Within r2SCAN+rVV10, an Au(111) coating on MgB2(10−11) is found to have an interfacial spacing d of 2.06 Å. a Bi(0001) coating on baddeleyite-type ZrO2(001) was studied in r2SCAN+rVV10, where its interfacial spacing d equals 2.28 Å. Within r2SCAN+rVV10, an Os(0001) coating on La-ended La2SiO5(010) is found to have an interfacial spacing d of 2.09 Å. a Cu3Au(111) coating on 4H-type SiC(10−10) was studied in r2SCAN+rVV10, where its interfacial spacing d equals 1.69 Å. a NiAl(110) coating on MgF2(101) was studied in r2SCAN+rVV10, where its interfacial spacing d equals 2.15 Å. CuZn(110) on La-ended La2SiO5(010) (X1 oxyorthosilicate structure) was studied in r2SCAN+rVV10, where its interfacial spacing d equals 2.32 Å. Ru(0001) on Al2O3(0001) (corundum structure) was studied in r2SCAN+rVV10, where its interfacial spacing d equals 2.27 Å. Within r2SCAN+rVV10, Au(001) on SiC(11−20) (4H structure) is found to have an interfacial spacing d of 1.93 Å. Within r2SCAN+rVV10, a Ta(110) coating on graphite-type C(0001) is found to have an interfacial spacing d of 2.07 Å. Within r2SCAN+rVV10, a CuZn(110) coating on ZrSiO4(100) is found to have an interfacial spacing d of 1.97 Å. a W(110) coating on B-ended MgB2(0001) was studied in r2SCAN+rVV10, where its interfacial spacing d equals 1.75 Å. Within r2SCAN+rVV10, an Al(001) coating on TiSi-ended Ti5Si3(10−11) is found to have an interfacial spacing d of 1.67 Å. Within r2SCAN+rVV10, a Bi(0001) coating on PdCoO2(01−12) is found to have an interfacial spacing d of 2.04 Å. a Cu(111) coating on TeO2(101) was studied in r2SCAN+rVV10, where its interfacial spacing d equals 2.02 Å. Within r2SCAN+rVV10, a Ru(0001) coating on Ta3N5(011) is found to have an interfacial spacing d of 1.41 Å. Within r2SCAN+rVV10, Pd(111) on CoSi(110) (FeSi structure) is found to have an interfacial spacing d of 1.44 Å. a CuAu(101) coating on BAs(110) was studied in r2SCAN+rVV10, where its interfacial spacing d equals 1.94 Å.